an extra Hf atom in amorphous Si3N4, charge 0, mean over cells' lowest sites | r²SCAN (remark: not checked against measurements; a learned potential made the glass; the guest binds to a flaw of the glass in some cells) | solution energy (against bulk Hf) -0.70 eV | solution energy (against a free Hf atom) -7.06 eV
TaC (tantalum carbide) (No. 225), P_{i}, kick-out geometry (lowest energy), P in the C site with the ejected C nearby, 1 C neighbours of P, host C moved off lattice positions, P source PH3, by-product H2 | PBEsol on rescaled r2SCAN geometries (remark: not checked against measurements; the small cell strains the interstitial, raising its energy) | solution energy (without zero-point energy) 6.90 eV | solution energy (with zero-point energy from r2SCAN) 6.75 eV
Ta2C (tantalum hemicarbide) (No. 164), Zr_{Ta} | PBEsol on r2SCAN geometries (remark: not checked against measurements) | solution energy (against bulk Zr and bulk Ta) 0.26 eV
Ti5Si3 (P63/mcm), C trapped at a vacancy of Ti, the lowest of the inequivalent Ti sites, C next to 5 Ti, including the vacancy's formation, C taken from CH4 with release of H2, removed Ti referred to the pure element | PBEsol on rescaled r2SCAN geometries (remark: not checked against measurements; a site further from the vacancy may bind it more) | solution energy (without zero-point energy) 3.81 eV | solution energy (with zero-point energy from r2SCAN) 3.25 eV
additional ruthenium atom in the amorphous In2O3 matrix, defect charge -1, E_F at mid-gap, mean over cells (lowest-energy site in each) | PBEsol on r2SCAN geometries (remark: not checked against measurements; a learned potential made the glass; charge or spin leaves the guest in some cells) | solution energy (against bulk Ru) 2.29 eV
additional nickel atom in the amorphous MgAl2O4 matrix, charge state 0, ground-state site in each structural model, averaged over models | DD-PBE0 on r2SCAN geometries (remark: not checked against measurements; a learned potential made the glass; an electronic state is unsure) | solution energy (against a free Ni atom) -0.76 eV
additional nickel atom in the amorphous MgSiO3 matrix, defect charge +1, E_F at mid-gap, mean over cells (lowest-energy site in each) | DD-PBE0 on r2SCAN geometries (remark: not checked against measurements; a learned potential made the glass; the glass settled further in some cells) | solution energy (against a free Ni atom) -3.02 eV
TiSi2 (Cmcm), La on Ti's site, rich limits set by the pure elements or spontaneous vacancies, ignoring other compounds | PBEsol on r2SCAN geometries (remark: not checked against measurements) | solution energy (Ti-rich, La from bulk La) 3.35 eV | solution energy (Si-rich, La from bulk La) 1.34 eV
AlSc (No. 221), Re_{Al} | PBEsol on r2SCAN geometries (remark: not checked against measurements) | solution energy (against bulk Re and bulk Al) -0.03 eV
Sn interstitial in a-SiBCN with 8% H, defect charge +4, E_F at mid-gap, mean over cells (lowest-energy site in each) | r²SCAN (remark: not checked against measurements; the glass is a bond-switching model; the guest binds to a flaw of the glass in some cells; the glass settled further in some cells) | solution energy (against bulk Sn) 5.20 eV | solution energy (against a free Sn atom) 2.07 eV
WN (tungsten mononitride) (No. 221), Cl_{i}, lowest-energy site, Cl kicks out N and occupies its site, Cl coordinated by 4 W and 8 N, host N displaced off-lattice, Cl referenced to gas-phase Cl2 | r²SCAN (remark: not checked against measurements; the lowest interstitial has a host atom off its site, which may take a high barrier to reach; in the undisturbed crystal it would dissolve less, bind to vacancies much more strongly and perhaps move faster) | solution energy (without zero-point energy) 2.99 eV | solution energy (with zero-point energy) 3.04 eV
V2AlC (vanadium aluminum carbide) (No. 194), Re_{i} | RPBE on r2SCAN geometries (remark: not checked against measurements) | solution energy (against bulk Re) 3.92 eV
W2C (ditungsten carbide) (No. 162), Sc_{W}, rich limits from the elemental reference phases or the onset of spontaneous vacancy formation, neglecting secondary compound phases | RPBE on r2SCAN geometries (remark: not checked against measurements) | solution energy (W-rich, Sc from bulk Sc) -1.43 eV | solution energy (C-rich, Sc from bulk Sc) -1.48 eV
TaSi2 (tantalum disilicide) (No. 180), S trapped at a vacancy of Ta, S with 5 Si and 1 Ta neighbors, incl. vacancy formation, μ_S from H2S with H2 released, μ_Ta from pure Ta | PBEsol on rescaled r2SCAN geometries (remark: not checked against measurements) | solution energy (without zero-point energy) 4.41 eV | solution energy (with zero-point energy from r2SCAN) 4.32 eV
NbSi2 (P6222), interstitial Be | optB86b-vdW on r2SCAN geometries (remark: not checked against measurements) | solution energy (against bulk Be) 1.26 eV
WC (tungsten carbide) (No. 187), Br_{i}, ground-state site, Br source gas: Br2 | PBEsol on rescaled r2SCAN geometries (remark: not checked against measurements; the small cell strains the interstitial, raising its energy) | solution energy (without zero-point energy) 10.30 eV | solution energy (with zero-point energy from r2SCAN) 10.35 eV
TiSi (titanium monosilicide) (No. 62), Ta_{Ti} | r²SCAN (remark: not checked against measurements) | solution energy (against bulk Ta and bulk Ti) 0.49 eV
MoC (molybdenum monocarbide) (No. 187), Ge_{Mo} | PBEsol on r2SCAN geometries (remark: not checked against measurements) | solution energy (against bulk Ge and bulk Mo) 4.95 eV
Ni2Si (Pnma), Cr on Ni's site, the lowest of the inequivalent sites, rich limits set by the pure elements or spontaneous vacancies, ignoring other compounds | optB86b-vdW on r2SCAN geometries (remark: not checked against measurements) | solution energy (Ni-rich, Cr from bulk Cr) 1.03 eV | solution energy (Si-rich, Cr from bulk Cr) 0.22 eV
AuAl2 (Fm-3m), Ir on Au's site | optB86b-vdW on r2SCAN geometries (remark: not checked against measurements) | solution energy (against bulk Ir and bulk Au) -1.10 eV
amorphous In2O3, one H2O molecule, at one cell's lowest site, centred 2.03 Å from the nearest atom of the undisturbed glass, closest contact H to O 1.31 Å | r2SCAN on r2SCAN+rVV10 geometries (remark: not checked against measurements; a learned potential made the glass; bonds of the glass change; for the intact gas, which may also react with the glass; the energy may include a settling of the glass) | solution energy (from the free gas, negative if bound) 0.13 eV
AlN2Ti (No. 141), Ar_{i}, most stable site, Ar takes a site of N and pushes that atom out, Ar next to 3 Al and 5 N and 3 Ti, host N displaced off the lattice sites, Ar taken from Ar gas | PBEsol on rescaled r2SCAN geometries (remark: not checked against measurements; the small cell strains the interstitial, raising its energy) | solution energy (without zero-point energy) 13.25 eV | solution energy (with zero-point energy from r2SCAN) 13.31 eV
IrO2 (iridium oxide) (No. 136), Co_{Ir}, rich limits from the elemental reference phases or the onset of spontaneous vacancy formation, neglecting secondary compound phases | r²SCAN (remark: not checked against measurements) | solution energy (Ir-rich, Co from bulk Co) -0.70 eV | solution energy (O-rich, Co from bulk Co) -3.56 eV
AlMo3 (No. 223), Ar_{i}, most favorable site, Ar coordination: 3 Mo + 2 Al, reference state: Ar(g) | r2SCAN+rVV10 on rescaled r2SCAN geometries (remark: not checked against measurements) | solution energy (without zero-point energy) 12.59 eV | solution energy (with zero-point energy from r2SCAN) 12.65 eV
additional aluminum atom in the amorphous As2Se3 matrix, defect charge +1, E_F at mid-gap, mean over cells (lowest-energy site in each) | r2SCAN+rVV10 on r2SCAN geometries (remark: not checked against measurements; a learned potential made the glass; the guest binds to a flaw of the glass in some cells) | solution energy (against bulk Al) -1.69 eV | solution energy (against a free Al atom) -5.43 eV
TiC (titanium carbide) (No. 225), Ir_{i} | PBEsol on r2SCAN geometries (remark: not checked against measurements; it pushes an atom of C off its site) | solution energy (against bulk Ir) 7.66 eV
V2N (divanadium nitride) (No. 162), Fe_{N}, most stable of the symmetry-inequivalent sites, chemical-potential limits from the pure elements or the onset of spontaneous vacancies, other compounds neglected | RPBE on r2SCAN geometries (remark: not checked against measurements) | solution energy (V-rich, Fe from bulk Fe) 2.27 eV | solution energy (N-rich, Fe from bulk Fe) 4.81 eV
ZrB2 (zirconium diboride) (No. 191), Au_{i} | RPBE on r2SCAN geometries (remark: not checked against measurements; may not be converged with the cell's size; it pushes an atom of B off its site) | solution energy (against bulk Au) 8.72 eV
TiB2 (titanium diboride) (No. 191), Fe_{Ti} | PBEsol on r2SCAN geometries (remark: not checked against measurements; may not be converged with the cell's size) | solution energy (against bulk Fe and bulk Ti) 3.78 eV
an extra Sb atom in amorphous SiBCN with 8% H, charge 0, mean over cells' lowest sites | PBEsol on r2SCAN geometries (remark: not checked against measurements; the glass is a bond-switching model; the guest binds to a flaw of the glass in some cells; the glass settled further in some cells; an electronic state is unsure) | solution energy (against bulk Sb) 1.51 eV | solution energy (against a free Sb atom) -1.59 eV
Ti3SiC2 (titanium silicon carbide) (No. 194), Ga_{Ti}, most favorable crystallographically distinct site | RPBE on r2SCAN geometries (remark: not checked against measurements) | solution energy (against bulk Ga and bulk Ti) 3.70 eV
W (tungsten) (No. 223), Au_{W}, most favorable crystallographically distinct site | r²SCAN (remark: not checked against measurements) | solution energy (against bulk Au) 1.31 eV